Calculated properties

MnWC<sub>2</sub> [P6<sub>3</sub>/mmc, #194] by DFT (LDA) → heat of formation 0.00 eV atom⁻¹
cubic perovskite samarium nickel oxide, optimized from Pm-3m input geometry by DFT-PBEsol → heat of formation -2.04 eV atom⁻¹
Lu2ZnGe2 [Immm] by r2SCAN+SOC → heat of formation -0.66 eV atom⁻¹
CuH<sub>3</sub>NBr [P2<sub>1</sub>, #4] by PBEsol+D3(BJ) (remark: doubtful: it includes the strain energy of another functional's geometry) → heat of formation -0.43 eV atom⁻¹ [measured: CuH3NBr (phase not stated): formation enthalpy = -52.3 kcal/mol (single crystal)]
TaIr<sub>3</sub> [I4/mmm, #139] by OFR2 → heat of formation -0.63 eV atom⁻¹
Ni<sub>2</sub>CoSn [F-43m, #216] by DFT-PBEsol → heat of formation -0.05 eV atom⁻¹
TiCuPd [P6/mmm, #191] by DFT-r2SCAN → heat of formation -0.20 eV atom⁻¹
C12H16Cl2CuN4O2 [P-1] by optPBE-vdW (remark: doubtful: it includes the strain energy of another functional's geometry) → heat of formation -0.23 eV atom⁻¹